crystal; symmetry; theory; shear modulus [GPa]; modulus of elasticity [GPa]
Fe3Co2Al; P-3m1; r²SCAN; 99; 252
Ti3V2O6; C2/m; r²SCAN; 106; 266
LiCaMg4Pd; Cmcm; GGA-PBEsol; 18; 46
KBaHgAs; F-43m; r2SCAN+rVV10; 18; 46
TaMo; Cmmm; r²SCAN; 94; 249
LaGaSnO5; Pbam; r²SCAN; 68; 178
HfB (hafnium monoboride); R-3m; r²SCAN; 117; 289
BiGaTe; R-3m; r2SCAN+rVV10; 13; 32
Rb6PdGe4Cl24; C2/m; r2SCAN+rVV10; 5; 13
CsRbCd2Al2Te6; C2/c; r²SCAN; 9; 25
β-PdZn; P4/mmm; r²SCAN; 61; 162
W4Re3CN2; P-6m2; r²SCAN; 212; 539